First-principles data

Compound	Space group	System	Method	Remark	Result
ZnRhSi₂	P4/nmm, #129	ε_[010] = +4.5%, uniaxial	PBEsol	doubtful	energy relative to the unstrained cell 7.519 meV/atom
InGa₆P₃As₄	R3m, #160	+3% biaxial strain parallel to (0001), zero out-of-plane strain	PBEsol	-	energy relative to the unstrained cell 20.20 meV/atom; mean in-plane stress, positive in tension 4.652 GPa
Ni₃Co₃Ga₂	Pmmm, #47	under biaxial strain of +1.2% in the (001) plane	CHGNet 0.3.0 (machine-learned potential)	-	energy relative to the unstrained cell 0.748 meV/atom; mean in-plane stress, positive in tension 0.808 GPa
ScV₂	P6/mmm, #191	under biaxial strain of +2% in the (0001) plane	LDA	doubtful	energy relative to the unstrained cell 9.206 meV/atom
HgZn₄S₂Te₃	R3m, #160	under biaxial strain of +1% in the (0001) plane	PBEsol	-	energy relative to the unstrained cell 1.355 meV/atom; mean in-plane stress, positive in tension 0.936 GPa
Mo2O3	R-3c	-2% uniaxial strain along [11-20]	PET-MAD-S 1.6 (machine-learned potential)	-	energy relative to the unstrained cell 3.072 meV/atom; uniaxial stress, positive in tension -4.849 GPa
MgB₄	Pnma, #62	under biaxial strain of +3.6% in the (001) plane	PBEsol	-	energy relative to the unstrained cell 20.50 meV/atom; mean in-plane stress, positive in tension 10.05 GPa
MgCdZn4O6	P3	-1.5% biaxial strain in the (0001) plane	MACE-MPA-0 (machine-learned potential)	-	energy relative to the unstrained cell 3.301 meV/atom; mean in-plane stress, positive in tension -2.765 GPa
phi-AgIn2	I4/mcm	+0.5% uniaxial strain along [110]	HSEsol	doubtful: the k-mesh, or the interpolation on it, may be too coarse	energy relative to the unstrained cell 0.074 meV/atom; uniaxial stress, positive in tension 0.003 GPa
Mo₄Rh₈Co₃Ni	Cm, #8	under biaxial strain of +1% in the (010) plane	r2SCAN	doubtful	energy relative to the unstrained cell 4.070 meV/atom; mean in-plane stress, positive in tension 4.767 GPa
Ag₃Cu₄	I4/mmm, #139	under biaxial strain of -3% in the (001) plane	EAM (force field)	doubtful: it relaxed to a cell whose proportions differ from the given one's by over 8%	energy relative to the unstrained cell 8.218 meV/atom; mean in-plane stress, positive in tension -3.840 GPa
AgF₂H	R3̄m, #166	under biaxial strain of -1% in the (0001) plane	PBEsol	-	energy relative to the unstrained cell 0.363 meV/atom; mean in-plane stress, positive in tension -0.179 GPa
In₃GaTe₄	Pmmm, #47	-2.4% [010] uniaxial strain, lateral dimensions fixed	PET-OMAD-S (machine-learned potential)	-	energy relative to the unstrained cell 4.363 meV/atom; uniaxial stress, positive in tension -2.222 GPa
ZrTa₂SnSe₈	P2/m, #10	ε_[010] = +2%, uniaxial	r2SCAN+rVV10	doubtful: the cells may differ in a second way, such as a distortion that only some of them made, so their differences needn't come from the stated change	energy relative to the unstrained cell 2.242 meV/atom; uniaxial stress, positive in tension 1.387 GPa
TaP	I4₁md, #109	ε_[001] = -1%, uniaxial	SCAN+rVV10	-	energy relative to the unstrained cell 1.327 meV/atom; uniaxial stress, positive in tension -2.689 GPa
InBi	P6̄m2, #187	ε_[0001] = -2%, uniaxial	PBEsol	doubtful	energy relative to the unstrained cell 0.993 meV/atom
LaNiO₂	P4/mmm, #123	ε_[001] = +0.8%, uniaxial	PBEsol	doubtful	energy relative to the unstrained cell 0.561 meV/atom; uniaxial stress, positive in tension 1.796 GPa
ilmenite-type MgGeO3	R-3	+0.5% uniaxial strain along [0001]	rigid-ion Morse (force field)	-	energy relative to the unstrained cell 0.211 meV/atom; uniaxial stress, positive in tension 1.344 GPa
Ga₂CrTeO₈	Cmmm, #65	under biaxial strain of +2.4% in the (001) plane	PBEsol	doubtful: two programs disagree under PBEsol	energy relative to the unstrained cell 3.005 meV/atom
C₅H₄N₂Se₂	P2₁/m, #11	under biaxial strain of +2% in the (010) plane	r2SCAN+D3(BJ)	-	energy relative to the unstrained cell 1.703 meV/atom; mean in-plane stress, positive in tension 1.058 GPa
PbCdSnTe₃	P3m1, #156	under biaxial strain of +2.4% in the (0001) plane	PET-OMat-S (machine-learned potential)	-	energy relative to the unstrained cell 5.722 meV/atom; mean in-plane stress, positive in tension 1.184 GPa
GaAlBi₂	Pmm2, #25	under biaxial strain of +3% in the (001) plane	PET-OMat-S (machine-learned potential)	-	energy relative to the unstrained cell 10.36 meV/atom; mean in-plane stress, positive in tension 1.594 GPa
Mg3MoN4	Pmn21	+1.5% biaxial strain in the (010) plane	SevenNet-0 (machine-learned potential)	-	energy relative to the unstrained cell 2.662 meV/atom; mean in-plane stress, positive in tension 2.156 GPa
hexagonal WC	P-6m2	+2.4% uniaxial strain along [1-100]	PET-MAD-S 1.6 (machine-learned potential)	-	energy relative to the unstrained cell 9.579 meV/atom; uniaxial stress, positive in tension 12.32 GPa
UAu₂	Cmmm, #65	+3% biaxial strain parallel to (001), zero out-of-plane strain	PBEsol	doubtful	energy relative to the unstrained cell 38.02 meV/atom
Sc₄AsS₄	C2/m, #12	+4.5% [100] uniaxial strain, lateral dimensions fixed	MACE-MPA-0 (machine-learned potential)	-	energy relative to the unstrained cell 13.12 meV/atom; uniaxial stress, positive in tension 4.337 GPa
scheelite LuNbO4	I41/a	+2.4% biaxial strain in the (001) plane	SevenNet-l3i5 (machine-learned potential)	-	energy relative to the unstrained cell 13.31 meV/atom; mean in-plane stress, positive in tension 6.882 GPa
Na₃Ag₃As₂	R3̄m, #166	ε_[11̄00] = +3.6%, uniaxial	r2SCAN	-	energy relative to the unstrained cell 2.641 meV/atom; uniaxial stress, positive in tension 1.057 GPa
Cu6BiSbSe8	Amm2	+2.4% biaxial strain in the (001) plane	PBEsol	-	energy relative to the unstrained cell 3.977 meV/atom; mean in-plane stress, positive in tension 1.161 GPa
PbZn₃SSe₃	Pmm2, #25	ε_[010] = +1.5%, uniaxial	PBEsol	-	energy relative to the unstrained cell 0.319 meV/atom; uniaxial stress, positive in tension 0.300 GPa
BaAg2GeS3Se	P21	-3% biaxial strain in the (100) plane, other dimensions held	PET-OMat-S (machine-learned potential)	-	energy relative to the unstrained cell 14.19 meV/atom; mean in-plane stress, positive in tension -3.170 GPa
CePt₄In	F4̄3m, #216	under biaxial strain of -2% in the (001) plane	PET-OMat-S (machine-learned potential)	-	energy relative to the unstrained cell 9.897 meV/atom; mean in-plane stress, positive in tension -4.382 GPa